Calculated properties

1. amorphous SiBCN with 8 at.% H (Si28B24N54C8H10 model), reaction B-N + CH3OH → B-OCH3 + H-N of one molecule with one B-N bond, cleaving one typical 1.43 Å bond, attacked B center with 2 N and 1 C ligands, leaving N linked to 2 B and 1 Si, angles to the bond at the leaving atom 107° and 120°: PBE0-D3(BJ) on r2SCAN+rVV10 geometries (remark: the glass is a bond-switching model; this glass's gap and easiest reactions may be those of defects) theoretical Eg (Γ point, unreacted cell without the molecule) 3.82 eV, theoretical Γ-point electronic gap of the cell in the initial state (molecule in place, not yet reacted) 3.84 eV
2. hydroxylated monoclinic HfO2(-111), with 2.3 terminal OH and 2.3 bridging OH per nm², reaction O-H* + ZrBr4 → O-ZrBr3* + HBr (first ligand exchange), slab area 1.31 nm² per cell: transition-state theory on HSE06-D3(BJ)//r2SCAN+rVV10 (remark: r2SCAN+rVV10 missed its lab check on barriers; a barrierless path may exist; a higher saddle may lie on the way; a lower path may exist; other bonds change too; the products lie above the transition state) log10(k/s⁻¹) from the adsorbed state at 100 °C -5.0, log10(k/s⁻¹) from the adsorbed state at 200 °C -1.1, log10(k/s⁻¹) from the adsorbed state at 300 °C 1.5, log10(k/s⁻¹) from the adsorbed state at 400 °C 3.3
3. InF3(01-12), ligand transfer F* + Ga(NMe2)3 → NMe2* + GaF(NMe2)2, which hands NMe2 to a top In atom (originally bonded to 6 F), 1.17 nm² cell: r2SCAN+rVV10 ΔZPE_ads (before reaction) -0.01 eV
4. ferroelectric o-phase (Pca21) HfO2 (111) layer between two grounded Ru (0001) contacts, 6 cation planes thick, hcp Ru strained to fit the film, abrupt single-domain model, polarization counted from cubic fluorite, with 1/2 H added for each outermost cation at its top interface, polarized toward the top interface: PBEsol on r2SCAN+rVV10 geometries (remark: the same calculation in HSE06 missed its lab check) electron barrier height for polarization directed away from the interface 1.82 eV, n-type Schottky barrier with polarisation pointing towards the interface 1.92 eV, φBp at the interface where P points from the electrode into the film 2.56 eV, hole barrier height for polarization directed toward the interface 2.46 eV
5. polar orthorhombic (Pca21) HfO2 with Y on 12.5% of the cation sites, Ge on 6.25% of the cation sites and compensating vacancies on 3.12% of the O sites, stress-free, one quasi-random Hf26Y4Ge2O62 cell, single domain, axis 1 the long one and 3 along the polarization as counted from fluorite: LDA (remark: not checked against measurements) elastic modulus C11 354 GPa, elastic modulus C22 383 GPa, elastic modulus C33 352 GPa, elastic modulus C23 125 GPa, elastic modulus C13 104 GPa, elastic modulus C12 141 GPa
6. amorphous In-Ga-Zn oxide (In:Ga:Zn = 4:1:1), O atom (bonded to 2 In and 2 Zn; 3.33 Å from the defect) at interstitial H (charge +1; as a hydroxyl; nearest metals In at 2.5 Å, Zn at 2.5 Å, In at 2.6 Å, In at 2.8 Å and In at 3.0 Å): r2SCAN (remark: such values missed their lab check; a learned potential made the glass) ¹⁷O NMR quadrupolar coupling parameter C_Q 2.87 MHz, EFG asymmetry parameter η 0.33
7. gaseous BiMe, name: methylbismuth: binary-encounter-Bethe (BEB) theory on Hartree-Fock orbitals with an ωB97M-V threshold (remark: this method missed its lab check) maximum total electron-impact ionization cross section 8.90 Å²
8. gas-phase ion-pair formation e⁻ + ZnH(NMe2) → ZnH⁻ + NMe2⁺ (rearranged) + e⁻: r2SCAN-D4//ωB97X-D3(BJ) (remark: not checked against measurements) thermochemical threshold at 0 K 8.00 eV
9. amorphous ternary oxide containing indium and zinc in a mole ratio of 1 to 1, In atom (neighbours O at 2.12, 2.13, 2.18, 2.25, 2.35 and 2.46 Å; nearest metal Zn at 3.00 Å; 5.98 Å from the defect) at an O vacancy holding one H (charge 0; as H on metal; the missing O was bonded to 2 In and 1 Zn; nearest metals Zn at 1.9 Å, In at 2.1 Å, In at 2.9 Å, In at 3.2 Å and In at 3.4 Å): r2SCAN (remark: not checked against measurements; a learned potential made the glass; it may ionize in a larger cell; this method's Ga and In couplings were 30 to 70% too small in two measured radicals; the isotropic part lacks core polarization; this form is never the stable one in HSE06) ¹¹⁵In Fermi contact hyperfine coupling 101 MHz, smallest-magnitude principal value of the ¹¹⁵In hyperfine tensor 100 MHz, intermediate-magnitude principal value of the ¹¹⁵In hyperfine tensor 101 MHz, principal value of A(¹¹⁵In) with the largest magnitude 101 MHz
10. α-aluminum(III) oxide, complex formed by Ga on the Al site and Ge on the Al site, q = +1: r2SCAN ⟨q_Bader⟩ over 3 O atoms at 1.5 Å from the defect centre -1.51 e, ⟨q_Bader⟩ over 3 O atoms at 2.7 Å from the defect centre -1.56 e, ⟨q_Bader⟩ over 3 O atoms at 2.8 Å from the defect centre -1.54 e, ⟨q_Bader⟩ over 5 Al atoms at 2.9 Å from the defect centre 2.52 e
11. initially bare Au(111), after adsorbing 3.4 O per nm², 0.87 nm² cell: r2SCAN+rVV10 (remark: a rebuilt layer, which a real surface needn't reach; this method missed its lab check on level shifts) work function 5.72 eV, work function shift with respect to the unmodified surface 0.45 eV
12. Cu(111) (clean surface), surface Cu atom (bonded to 9 Cu, and to Ge of the adsorbate; level with the adsorbate-free surface's top heavy atom) beside the adsorbed product of the step GeH4 → GeH3* + H*, surface concentration Γ = 1.14 nm⁻²: PBEsol ΔSCF on r2SCAN+rVV10 geometries (remark: its lab check passed, but had no case like this; the product may have lower forms) Cu 2p3/2 binding energy (referenced to the Fermi level, calibrated to one measured line) 932.88 eV, binding energy offset of the copper 2p3/2 photoemission peak from the substrate's own peak 0.07 eV